{"formula": "Pt2MnIn", "sg": "Pmmn, no. 59", "xc": "r2SCAN + SOC", "magnetic anisotropy energy density [MJ/m³]": 4.28, "E_MCA [meV per magnetic atom]": 1.7}
{"formula": "MgGaAlGe", "sg": "Pm", "xc": "r²SCAN", "unscreened plasma energy of the conduction electrons [eV]": 6.88, "smallest principal value of unscreened ħω_p [eV]": 4.64, "lowest plasmon energy [eV]": 14.65, "plasmonic figure of merit −ε′/ε″ at 633 nm": 0.16, "opaque-surface solar absorptance α_sol [%]": 27, "light transmittance τ_v of a 10 nm layer [%]": 7}
{"formula": "LaYSe3", "sg": "Pmmn", "xc": "r2SCAN+rVV10", "⟨q_Bader⟩(La) [e]": 1.86, "⟨q_Bader⟩(Y) [e]": 1.94, "⟨q_Bader⟩(Se) [e]": -1.27}
{"formula": "Ba2Sr4Bi3F2", "sg": "I4/mmm, no. 139", "xc": "r2SCAN+rVV10", "Sr quadrupolar coupling constant C_Q (absolute value) [MHz]": 27.7, "highest zero-field quadrupole resonance frequency of the Sr nuclei [MHz]": 4.60, "V_zz(F) [×10²¹ V/m²]": -1.86, "asymmetry parameter of the electric field gradient at F": 0.00}